Computed values

NiAl (Pm-3m), Os migration by the vacancy mechanism, on Ni's site, paired with a vacancy of Ni
functional: r2SCAN
m_Os at the TS: 0 Bohr magnetons
relaxation volume at the saddle point: 4.6 Å^3
d_min(Os-Ni) at the TS: 2.48 Å
d_min(Os-Al) at the TS: 2.48 Å

tetragonal Ru2Al3 (I4/mmm, No. 139), vacancy-mediated migration of osmium, substituting for Ru, as a complex with a vacant Ru site
functional: r2SCAN
local magnetic moment on Os in the most stable configuration: 0 Bohr magnetons
relaxation volume in the lowest-energy state: -0.9 Å^3
closest Os-Al contact in the lowest-energy structure: 2.53 Å
closest Os-Ru contact in the lowest-energy structure: 2.99 Å

tetragonal tungsten silicide (WSi2) (I4/mmm, No. 139), vacancy-mediated migration of osmium, substituting for W, as a complex with a vacant W site
functional: r2SCAN
m_Os at the TS: 0 Bohr magnetons
relaxation volume at the saddle point: 6.6 Å^3
d_min(Os-Si) at the TS: 2.56 Å
d_min(Os-W) at the TS: 3.11 Å